rev-vdW-DF2 predicts that CH3CH(CH3)OH* dissociation to CH3CH(CH2)OH* and H* on the Ru(0001) surface at a Cp precoverage of 1.9 nm⁻² (simulation cell of 1.59 nm² in the surface plane) has a C-H distance in the transition state (breaking bond) of 1.49 Å, a magnitude of the transition state's imaginary frequency (rigid slab) of 971 cm-1, a net Bader charge on the adsorbate in the transition state of -0.19 e and a zero-point correction to the forward barrier of -0.15 eV.
ωB97M-V/SMD//B3LYP-D4 with 12 explicit outer waters predicts that the aqueous equilibrium [Ta(C5H7O2)(OH)4] + C5H8O2 ⇌ [TaO(C5H7O2)2(OH)] + 2 H2O (ligand, in any protonation state: acetylacetonate) (remark: not checked against measurements, and ωB97M-V/SMD's mean absolute error on binding constants is 2.5 log units) has a log10 of the equilibrium constant at 25 °C of 1.0 and a standard Gibbs energy of reaction at 25 °C of -5.4 kJ/mol.
HSE06 on r²SCAN geometries gives an extra La atom in porous organosilicate dielectric (SiCOH) with 2 CH3 : 3 Si (averaged over the lowest-energy site in each cell) (remark: not checked against measurements; the glass is a bond-switching model) a transition level above valence band (+2/+1) of 2.26 eV and a transition level above valence band (+1/0) of 5.49 eV.
r²SCAN on r²SCAN+rVV10 geometries gives the adsorbed product of the step SiH4 → SiH3* + H* on bare Ni(111) (coverage 1.20 per nm²) (remark: the product may have lower forms) a work function with the adsorbate of 4.66 eV.
DFT-HSE06 predicts that Au migration by the interstitial mechanism in ZrSiO4 (I41/amd) (path: the lowest for long-range travel along one line, charge +1) (remark: not checked against measurements) has a migration barrier of 0.14 eV, a migration volume (positive if pressure raises the barrier) of -0.1 Å³, a slope of the migration barrier with tensile biaxial strain in the (001) plane of -13 meV/% and a slope of the migration barrier with tensile strain under uniaxial stress along [100] of -6 meV/%.
DFT-r2SCAN gives Y on the B site in cubic BAs (#216) (charge state +2, Y relaxed off-center) (remark: rough, as its electronic state depends on the k-points) a distance from Y to As (the nearest As among the neighbors of Y and of its starting site) of 2.51 Å, a distance from Y to As (the 2nd to 3rd nearest As among the neighbors of Y and of its starting site) of 2.52 Å, a distance from Y to B (the 2 nearest B among the neighbors of Y and of its starting site) of 2.72 Å and a distance from Y to As (the 4th nearest As among the neighbors of Y and of its starting site) of 2.90 Å.
DFT-HSE06 predicts that Tc on the Ti site in rutile (TiO2) (charge -1, spin 1, about D2h symmetry, nucleus: Ti with 6 O at 1.92 to 1.98 Å, 3.6 Å from the atom with the most spin, mean of 4 alike) (remark: not checked against measurements) has a quadrupole coupling eQVzz/h of ⁴⁷Ti of 12.8 MHz and a field-gradient asymmetry η of 0.53.
r²SCAN+rVV10 gives a surface Rh atom (bonded to 9 Rh, and to Br of the adsorbate; level with the adsorbate-free surface's top heavy atom; one of 4 alike) beside intact adsorbed TiBr4 on clean Rh(111) surface (1.01 nm⁻² coverage) (remark: partly dissociated, with a bond stretched by over 18%) a shortest bond length Rh-Rh of 2.64 Å, a longest bond length Rh-Rh of 2.73 Å and a bond length Rh-Br (to the adsorbate) of 2.64 Å.
transition-state theory with Eckart tunneling on CCSD(T)//ωB97X-D3(BJ) gives the silyl-transfer reaction HfI4 + SiH2Cl2 → Hf(SiHCl2)I3 + HI in the gas phase (remark: not checked against measurements; its basis overbinds saddles with such heavy atoms, so the barrier is probably too low) a log10 of the rate constant in cm³ molecule⁻¹ s⁻¹ (100 °C, high-pressure limit) of -39.4, a log10 of the rate constant in cm³ molecule⁻¹ s⁻¹ (200 °C, high-pressure limit) of -34.0, a log10 of the rate constant in cm³ molecule⁻¹ s⁻¹ (300 °C, high-pressure limit) of -30.5 and a log10 of the rate constant in cm³ molecule⁻¹ s⁻¹ (400 °C, high-pressure limit) of -28.1.
DFT-PBEsol gives the band of the O-C stretch of CH3 bonded to O (2 modes per cell) at the reacting site after the step O-H* + SiPh(OMe)3 → O-SiPh(OMe)2* + MeOH on α-cristobalite SiO2(101) with a single-silanol density of 4.9 nm⁻² (lateral cell size 1.6 nm²) (remark: not checked against measurements; another conformer than in r2SCAN+rVV10; the product may have lower forms; rough, from few k-points) an infrared intensity (per cell, summed over both in-plane directions) of 430 km/mol.
r²SCAN on r²SCAN+rVV10 geometries gives an F atom (bonded to 3 W of the surface; one of 2 alike) of reacted SF4 (split into S (on W) and 4 × F (on W)) on clean W(110) surface (0.88 nm⁻² coverage) (remark: other products may be lower) a Bader charge of F (ground state) of -0.74 e, a Bader charge of F (with the core hole, counting its charge) of -0.07 e, an adsorbate's gain of Bader electrons with the core hole (which overstates the charge transfer) of 0.43 and a range of the initial-state F 1s shifts over the like atoms (highest less lowest) of 0.20 eV.
B3LYP-D4/C-PCM gives the third transition state in the aqueous cleavage of the B-O bond of B(OH)2-OSi(OH)3 (a cluster model of borosilicate glass) by HF (1 further explicit water, etchant at 1 mol/L, associative path; at this point: 2 H transfers) a B-O distance (bond to the leaving group) of 1.537 Å and a magnitude of the imaginary frequency of 202 cm-1.
PBEsol on HSE06 geometries gives Al on the La site adjacent to an O vacancy defect in hexagonal La2O3 (#164) (charge -2, spin 1, on the O site with 4 La at a mean 2.39 Å, about C1 symmetry, nucleus: La with 7 O at 2.32 to 2.78 Å, 3.84 Å from the atom with the most spin) (remark: the ground state is unsure; probably depends on the cell's size) a net spin on the atom (in its Voronoi cell) of 0.015 electrons.
RPBE gives Cu diffusion along the Σ5 (001) twist GB in fcc Ir (remark: the same calculation in r2SCAN missed its lab check) an energy of the substitutional Cu above the most stable state of Cu there of 0.00 eV, an energy of the pair of substitutional Cu and a vacancy on Ir sites above the most stable state of Cu there of 1.14 eV and an energy of the Cu interstitial or interstitialcy above the most stable state of Cu there of 1.69 eV.
rev-vdW-DF2 predicts that the decomposition of surface-bound Mo(CH2CHCHCH2)3 to surface-bound Mo(CH2CHCHCH2)2(CH2CHCCH2) and H on Mo(110) with 9.1 coadsorbed NH per nm² (simulation cell of 1.75 nm² in the surface plane) (remark: this method missed its lab check on clean surfaces' barriers; an adsorbed state may be short-lived; the layer has a lower arrangement that the search missed) has an activation barrier from the adsorbed reactant of 0.54 eV.
r²SCAN ΔSCF on r²SCAN+rVV10 geometries predicts that a C atom (in C2H6Al; bonded to 3 H and Al; C-Al 1.98 Å) of the adsorbed product of the step AlMe3 → AlMe2* + Me* on pristine InAs (110) facet (0.64 nm⁻² coverage) (remark: its lab check passed, but had no case like this; the product may have lower forms) has a core-level C 1s binding energy (from the vacuum level of the adsorbate-free surface, calibrated to one measured line) of 288.33 eV.